DFT results

formula  space group  functional  formation energy [eV per atom]
TlScCl2F4  C2/m  r²SCAN  -2.61